Within r²SCAN, hexagonal Laves phase LuRe2 is found to have a plasma frequency of 4.09 eV, a rms Fermi velocity of 4.15 ×10⁵ m/s, a resistivity times mean free path of 13.3 ×10⁻¹⁶ Ω m², a lowest plasma frequency of 3.98 eV, a highest plasma frequency of 4.30 eV and a resistivity times mean free path along best axis of 11.7 ×10⁻¹⁶ Ω m².

Within r²SCAN, MgMnPt6 (P4/mmm) is found to have a reflectance (450 nm) of 70 %, a reflectance (550 nm) of 58 %, a reflectance (633 nm) of 61 % and a reflectance (650 nm) of 62 %.